Li2AgSi2 in I41/amd
functional: isotropic Eliashberg theory in PBEsol
superconducting temperature by isotropic Eliashberg theory: 0.0 K

trigonal LiScTe₂ in P3m1
functional: HSE06
theoretical least direct gap: 2.18 eV

CaSbIO7 in Imma
functional: HSE06
theoretical band gap: 2.89 eV

monoclinic NaRh₂O₃(OH) in P2₁/m
functional: r²SCAN
energy of formation: -1.16 eV per atom

rhombohedral Dy₂NiAs₂ in R3̄m
functional: r²SCAN
volume: 20.4 Å³ per atom

Zr2MoRu in Fm-3m, wavelength: 633, thickness: 10
functional: r²SCAN, for the best-conducting or the mean polarisation
energy of the lowest plasmon for the best-conducting or the mean polarisation: 12.12 eV

tetragonal GeP
functional: r²SCAN, from the optical spectrum
plasma energy of the free electrons: 8.24 eV

orthorhombic SiS2 in Ibam
functional: vdW-DF-cx
density: 2.10 g/cm³
energy above competing phases: 10 meV/atom
experiment: density = 2.02 g/cm³ (orthorhombic)